Computed values

At the r²SCAN+rVV10 level, a (101)-oriented MgBeTe2 surface (I-42d, #122) (terminated by half a plane of Te over Be, from the bulk band edges) shows an IP of 6.4 eV.
At the DFT-r2SCAN level, the (110) surface of BaNb8O14 (Pbam) (ending in half a plane of Ba2O2 over Nb, from the bulk band edges) shows an electron affinity χ of 3.3 eV.
According to DFT-r2SCAN, a (100)-oriented Cu2Se3 surface (Fdd2, #43) (terminated by Cu over Se) has a γ_surf of 0.4 J/m^2.
At the DFT-r2SCAN level, the (Al_Hf + Ta_Hf) complex in ordered Hf0.5Zr0.5O2 (Pc, #7) (ordered alloy) shows a pairing energy for Al_Hf[0] + Ta_Hf[+1] -> (Al_Hf–Ta_Hf)[+1] (energy cost of separating the pair) of 0.25 eV, a pairing energy for Al_Hf[-1] + Ta_Hf[+1] -> (Al_Hf–Ta_Hf)[0] (energy cost of separating the pair) of 0.38 eV, a pairing energy for Al_Hf[-1] + Ta_Hf[0] -> (Al_Hf–Ta_Hf)[-1] (energy cost of separating the pair) of 0.10 eV and a pairing energy for Al_Hf[-1] + Ta_Hf[-1] -> (Al_Hf–Ta_Hf)[-2] (energy cost of separating the pair) of -0.06 eV.
According to DFT-HSE06, Al on Si's site next to Ti on Si's site in 4H-SiC (P63mc) has a pairing energy for E_F at midgap (energy cost of separating the pair) of 0.08 eV and a pairing energy for E_F at the CBM (energy cost of separating the pair) of -0.05 eV.
At the DFT-r2SCAN level, a neutral Ca vacancy in CaZnSi3O8 (P-1) (Ca-rich) shows an energy of formation of 11.2 eV.
According to DFT-r2SCAN, a (0001)-oriented YIr6Ge3Si surface (P-6m2, #187) (terminated by YIr3Si over Ir3Ge3 and, on the other side, terminated by Ir3Ge3 over YIr3Si) has an average surface formation energy of 2.24 J/m^2 and an average isotropic surface stress (positive = tensile) of 3.2 N/m.
According to r²SCAN with HSE06 band edges, the point defect V_Ge in Cd2GeP4 (Pnma, #62) (remark: further charges may be stable) has a number of unpaired electrons (q = +2) of 0.00, a number of unpaired electrons (q = 0) of 0.00, a number of unpaired electrons (q = -1) of 1 and a number of unpaired electrons (q = -2) of 0.00.